First-principles data

## the aqueous half-reaction [Ce(SO4)(H2O)7]²⁺ + e⁻ ⇌ [Ce(SO4)(H2O)7]⁺, ligand, in any protonation state: sulfate
PBE0-D3(BJ)/SMD//B3LYP-D4 with no outer waters and a literature proton hydration energy results
remark: the same calculation in ωB97M-V/SMD missed its lab check; the method's mean absolute error on like measurements is 0.38 V
standard potential E° vs. SHE: 2.19 V

## BN (F-43m), C on B's site next to Mg on B's site, charge 0
r²SCAN results
remark: such values missed their lab check, which had only other elements
initial-state B 1s BE shift vs. the perfect crystal (avg. of 2 atoms, 2.2 Å from defect center): 0.17 eV
initial-state B 1s BE shift vs. the perfect crystal (avg. of 2 atoms, 2.9 Å from defect center): 0.25 eV
initial-state B 1s BE shift vs. the perfect crystal (avg. of 2 atoms, 3.4 Å from defect center): 0.35 eV
initial-state B 1s core-level binding energy shift relative to the pristine crystal for an atom 3.8 Å from the defect center: 0.19 eV

## gaseous AlMe2Et, name: ethyldimethylaluminium
binary-encounter-Bethe (BEB) theory on G0W0 levels//ωB97X-D3(BJ) results
remark: not checked against measurements
σ_ion (total, electron impact, 10 eV): 0.0626 Å²
σ_ion (total, electron impact, 12 eV): 0.648 Å²
σ_ion (total, electron impact, 15 eV): 2.45 Å²
σ_ion (total, electron impact, 20 eV): 6.46 Å²
σ_ion (total, electron impact, 30 eV): 11.8 Å²
σ_ion (total, electron impact, 50 eV): 15.7 Å²

## zircon-type ZrSiO4, C interstitial
r²SCAN with HSE06 band edges results
remark: a lower state may be missing; an unsure finite-size correction; the host's gap may be too narrow
trap level Et − Ev (+2/+4): 2.35 eV
trap depth Ec − Et (+2/+4): 4.10 eV

## bare Ru(0001), band of the rock of CH3 bonded to N (the lower in wavenumber of 2 such; one mode per cell) at the reacting site after the step NMe2* → MeN=CH2* + H* (earlier: NMe2 is adsorbed alone), 1.0 nm² cell
r²SCAN+rVV10 results
remark: not checked against measurements; the product may have lower forms
absolute IR intensity A per cell (E-field perpendicular to the surface): 0.0 km/mol

## F diffusion toward the bulk at the Ni-terminated (100) face of δ-phase Ni2Si, axes b < a < c, 1.9 F atoms/nm², from its most stable site on the surface to that up to 2.15 Å deep
RPBE + harmonic transition-state theory on rescaled rev-vdW-DF2 geometries and vibrations results
remark: not checked against measurements; rough, as the saddle is mainly a motion of other atoms; the saddle leads to a state with a displaced host atom
log10 k (k in s⁻¹) at 200 °C: -28.7
log10 k (k in s⁻¹) at 300 °C: -21.5
log10 k (k in s⁻¹) at 400 °C: -16.5

## isolated Cu adatom on Al(111) with 25% Pb in the top layer
GGA-PBEsol results
remark: not checked against measurements; the adatom is metastable, as it's lower once it enters or rearranges the surface; the added element's arrangement is assumed
lowest hopping diffusion barrier: 0.728 eV
E_exch, barrier for swapping with a top-layer atom: 0.537 eV

## reaction Al(N(CH3)2)* → Al* + N(CH3)2* on Al/Rh-terminated RhAl(110) precovered with 4.0 Cl per nm², 1.01 nm² cell
r²SCAN+rVV10//rev-vdW-DF2 results
remark: the same calculation in rev-vdW-DF2 missed its lab check on clean surfaces' barriers; the layer rearranges into a higher form than its reference, and a lower one may exist; an adsorbed state may be short-lived; the barrier may be too high, as the path starts above the reactants' lowest state
Ea,rev (from separately adsorbed products): 0.32 eV